Computed values

According to r²SCAN+rVV10 with HSE06 band edges, hexagonal GaN(0001)A on top of trigonal HfS₂(0001) has a VBM of the film relative to the substrate of -1.41 eV and a CBM of the film relative to the substrate of -0.0613 eV. According to r²SCAN+rVV10 with HSE06 band edges, SiO₂(001) (P4₃2₁2) on top of tetragonal SnO₂(110) has a VBM of the film relative to the substrate of -0.622 eV and a CBM of the film relative to the substrate of 4.12 eV. At the r²SCAN+rVV10 with HSE06 band edges level, cubic ZnGa₂O₄(110) on top of orthorhombic Bi₂Al₄O₉(100) shows a VBM of the film relative to the substrate of -1.68 eV and a CBM of the film relative to the substrate of -1.12 eV. At the r²SCAN+rVV10 with HSE06 band edges level, cubic CdS(110) on top of rhombohedral KErTe₂(101̄1) (remark: 4f levels left out) shows a VBM of the film relative to the substrate of -1.48 eV and a CBM of the film relative to the substrate of -1.01 eV. At the r²SCAN+rVV10 with HSE06 band edges level, trigonal BeF₂(101̄0) on top of orthorhombic BeSiN₂(010) shows a VBM of the film relative to the substrate of -4.29 eV and a CBM of the film relative to the substrate of 0.275 eV. According to r²SCAN+rVV10 with HSE06 band edges, cubic CuI(110) on top of TiO₂(110) (P4₂/mnm) has a VBM of the film relative to the substrate of 2.33 eV and a CBM of the film relative to the substrate of 1.51 eV. At the r²SCAN+rVV10 with HSE06 band edges level, TiO₂(100) (P4₂/mnm) on top of SnSe(100) (Pnma) shows a VBM of the film relative to the substrate of -3.11 eV and a CBM of the film relative to the substrate of -0.713 eV. According to r²SCAN+rVV10 with HSE06 band edges, R-3c AlF3(01-12) on P-4m2 HgCdTe2(100) [zincblende (110)] has a VBM of the film relative to the substrate of -7.46 eV and a CBM of the film relative to the substrate of 2.85 eV. According to r²SCAN+rVV10 with HSE06 band edges, cubic RbCl(100) on top of cubic MgSe₂(100) has a VBM of the film relative to the substrate of -2.10 eV and a CBM of the film relative to the substrate of 1.53 eV. According to r²SCAN+rVV10 with HSE06 band edges, cubic AgCl(100) on top of monoclinic Bi₂Se₃O₁₀(100) has a VBM of the film relative to the substrate of 2.51 eV and a CBM of the film relative to the substrate of 0.177 eV. At the r²SCAN+rVV10 with HSE06 band edges level, cubic SrTiO₃(110) on top of monoclinic Pb₂O₃(100) shows a VBM of the film relative to the substrate of -1.11 eV and a CBM of the film relative to the substrate of 0.238 eV. At the r²SCAN+rVV10 with HSE06 band edges level, cubic KCl(100) on top of tetragonal FeGa₃(001) shows a VBM of the film relative to the substrate of -3.57 eV and a CBM of the film relative to the substrate of 2.10 eV. At the r²SCAN+rVV10 with HSE06 band edges level, cubic Xe(100) on top of tetragonal BAsO₄(100) shows a VBM of the film relative to the substrate of 3.05 eV and a CBM of the film relative to the substrate of 3.28 eV. At the r²SCAN+rVV10 with HSE06 band edges level, cubic CsF(100) on top of cubic PbSe(100) shows a VBM of the film relative to the substrate of -4.03 eV and a CBM of the film relative to the substrate of 3.01 eV. According to r²SCAN+rVV10 with HSE06 band edges, cubic MgTe₂(100) on top of HfO₂(100) (Pca2₁) has a VBM of the film relative to the substrate of 3.56 eV and a CBM of the film relative to the substrate of -0.735 eV. At the r²SCAN+rVV10 with HSE06 band edges level, Fm-3m SrF2(110) on Fd-3m ZnGa2O4(110) shows a VBM of the film relative to the substrate of -1.64 eV and a CBM of the film relative to the substrate of 3.01 eV. At the r²SCAN+rVV10 with HSE06 band edges level, cubic SrO(100) on top of tetragonal PbTiO₃(100) shows a VBM of the film relative to the substrate of -0.587 eV and a CBM of the film relative to the substrate of 1.33 eV. According to r²SCAN+rVV10 with HSE06 band edges, cubic MgO(100) on top of tetragonal AgGaTe₂(101) has a VBM of the film relative to the substrate of -1.64 eV and a CBM of the film relative to the substrate of 3.99 eV. At the r²SCAN+rVV10 with HSE06 band edges level, cubic CdF₂(110) on top of cubic AlP(110) shows a VBM of the film relative to the substrate of -3.61 eV and a CBM of the film relative to the substrate of -0.647 eV. At the r²SCAN+rVV10 with HSE06 band edges level, cubic Cu₃NbS₄(100) on top of orthorhombic Rh₂O₃(100) shows a VBM of the film relative to the substrate of -0.533 eV and a CBM of the film relative to the substrate of -0.517 eV. At the r²SCAN+rVV10 with HSE06 band edges level, cubic SrS(100) on top of orthorhombic KAuO₂(010) shows a VBM of the film relative to the substrate of -0.597 eV and a CBM of the film relative to the substrate of -0.0805 eV. According to r²SCAN+rVV10 with HSE06 band edges, cubic SrS(100) on top of orthorhombic SiSe₂(010) has a VBM of the film relative to the substrate of 1.30 eV and a CBM of the film relative to the substrate of 2.06 eV. According to r²SCAN+rVV10 with HSE06 band edges, cubic NaCl(100) on top of monoclinic Ba₂TiO₄(001) has a VBM of the film relative to the substrate of -0.888 eV and a CBM of the film relative to the substrate of 0.0325 eV. At the r²SCAN+rVV10 with HSE06 band edges level, P-3m1 HfS2(0001) on P-4m2 InGaP2(100) [zincblende (110)] shows a VBM of the film relative to the substrate of -1.29 eV and a CBM of the film relative to the substrate of -1.22 eV. According to r²SCAN+rVV10 with HSE06 band edges, Fm-3m KI(100) on F-43m CdTe(110) has a VBM of the film relative to the substrate of -1.10 eV and a CBM of the film relative to the substrate of 2.32 eV. According to r²SCAN+rVV10 with HSE06 band edges, P42/mnm TiO2(100) on Pnma BaI2(001), fit 2 has a VBM of the film relative to the substrate of -2.16 eV and a CBM of the film relative to the substrate of -2.68 eV. At the r²SCAN+rVV10 with HSE06 band edges level, orthorhombic MgGeN₂(100) on top of orthorhombic AlInN₂(010) [wurtzite (10-10)] shows a VBM of the film relative to the substrate of -0.482 eV and a CBM of the film relative to the substrate of 1.17 eV. At the r²SCAN+rVV10 with HSE06 band edges level, tetragonal MgF₂(110) on top of monoclinic Ta₂O₅(100) shows a VBM of the film relative to the substrate of -2.25 eV and a CBM of the film relative to the substrate of 2.69 eV. At the r²SCAN+rVV10 with HSE06 band edges level, trigonal La₂O₃(0001) on top of cubic Ge(111) shows a VBM of the film relative to the substrate of -4.03 eV and a CBM of the film relative to the substrate of 0.573 eV. According to r²SCAN+rVV10 with HSE06 band edges, R-3c Al2O3(0001) on P-3m1 PtS2(0001) has a VBM of the film relative to the substrate of -0.818 eV and a CBM of the film relative to the substrate of 6.18 eV. According to r²SCAN+rVV10 with HSE06 band edges, cubic CdF₂(110) on top of cubic BaTe(100) has a VBM of the film relative to the substrate of -4.36 eV and a CBM of the film relative to the substrate of -1.18 eV. According to r²SCAN+rVV10 with HSE06 band edges, cubic SiGe(110) on top of tetragonal Ba₂ZrO₄(001) has a VBM of the film relative to the substrate of 2.80 eV and a CBM of the film relative to the substrate of -0.804 eV.